DFT results

compound; theory; remark; static relative permittivity
amorphous SnO2-GeO2-Ga2O3-HfO2 (29 mol% GeO2, 9.7 mol% HfO2 and 7.5 mol% Ga2O3, balance SnO2); r²SCAN; a learned potential made the glass; 13.6
amorphous ZrO2/TiO2/B2O3-doped SiO2 (12.4 mol% ZrO2, 9.3 mol% TiO2 and 3.1 mol% B2O3); r²SCAN; a learned potential made the glass; 5.43